Compound, Case, Functional, Remark, Result
gas-phase adduct of Ti(CH₃)Cl₃ with N₂H₄ preceding protonolysis to Ti(NH₂NH)(CH₃)Cl₂ and HCl, calculated as a singlet, ωB97X-D3(BJ), -, H-Cl distance (bond that the reaction forms) 2.54 Å; H-Cl Mayer bond order (bond that the reaction forms) 0.05
β-Si₃N₄(0001) surface with 6.0 OH groups and 6.0 NH groups per nm², "etch step (*N)2(*NH)Si(OH) + H2O(g) + H2O(g) → (*N)(*NH)Si(OH)2 + *NH + H2O(g) (H2O breaking the Si-N back bond (to *N), with a second H2O as the proton's relay), in-plane cell area of 1.50 nm²", RPBE//r²SCAN+rVV10, "not checked against measurements; the surface is metastable, as it has a lower form", "co-adsorption energy of both molecules before reaction (negative if bound) -0.48 eV; reaction energy (from the separated reactants to the separated products) 1.38 eV; reaction energy (from the separated reactants to the separated products, at the best site found) 0.43 eV; reaction energy (from the separated reactants to the adsorbed products, before desorption) 1.24 eV"